Calculated properties

1. VCoSi [F-43m, no. 216]: PET-OMat-S+D3(BJ) (machine-learned potential) formation energy from the elements -0.56 eV per atom
2. In2GaAlO6 [R3, no. 146]: DFT-PBE hole effective mass mh* harmonically averaged over directions 1.900 mₑ
3. Sr3PCl3 [Pm-3m]: PET-OMat-S (machine-learned potential) (remark: without LO-TO splitting) highest Γ-point phonon frequency 216 1/cm
4. Mg3SiGe2N6 [P31m, no. 157], ordered, space group P31m, 33% unlike pairs: DFT (LDA) calculated band gap 0.54 eV
5. NiCO3 [R-3c], -0.5% biaxial strain in the (0001) plane: WC magnetic moment per atom 0.00 μB per atom
6. Ge3Si2C [P3m1, no. 156], +2% equibiaxial strain in (11-20), other strain components zero: DFT-PBEsol calculated band gap 0.00 eV
7. titanium monosilicide [F-43m, no. 216]: DFT-HSE06 (remark: doubtful: the step to a band edge, which was taken from another method's bands, may not hold here) calculated direct gap Eg,dir 0.640 eV
8. HfZrO4 [Cmmm], -3% biaxial strain in the (001) plane, other dimensions held: SevenNet-l3i5 (machine-learned potential) E(ε) − E(0) 33.35 meV atom⁻¹, average in-plane stress (σxx + σyy)/2 (tensile > 0) -14.58 GPa
9. HfZrSiGeTe8, sheet, +2% uniaxial strain along a shortest lattice vector, other dimensions held: DFT-r2SCAN (remark: doubtful) electron affinity (EA) 4.05 eV
10. Ru3Co [Imm2]: DFT-PBEsol a 2.662 Å, unit-cell parameter b 8.316 Å, lattice constant c 4.546 Å, crystal density 11.95 g/cm³, average nearest-neighbor distance ⟨dNN⟩ 2.561 Å, minimum distance from Co to its nearest neighbors 2.558 Å
11. Ti2NbRu3 [P4/mmm]: DFT-PBEsol formation energy from the elements -0.57 eV per atom
12. indium monosulfide [C2/m, no. 12], (001)-plane biaxial strain: +1%: r²SCAN0 calculated direct gap Eg,dir 2.831 eV [expt.: unstrained InS (β, orthorhombic): smallest direct gap 2.58 eV]
13. CuPt-ordered GaAs0.5Sb0.5, -1.5% [0001] uniaxial strain, lateral dimensions fixed: DFT-PBEsol density of states within about 0.2 eV of the Fermi energy 0.028 states/eV per atom, E(ε) − E(0) 2.404 meV atom⁻¹, uniaxial stress (tension positive) -1.871 GPa
14. AgIn2 [R3m, no. 160], +1.5% [11-20] uniaxial strain, lateral dimensions fixed: DFT-PBE calculated band gap 0.00 eV [expt.: unstrained AgIn2 (C16, I4/mcm): band gap 0 eV (a metal, no gap)]
15. ordered Si0.5Ge0.5 [I-4m2, no. 119]: PET-OMat-S (machine-learned potential) average volume per atom 22.0 Å³/atom
16. GeSi2N4 [I-42d, no. 122]: DFT-PBE formation energy from the elements -0.62 eV per atom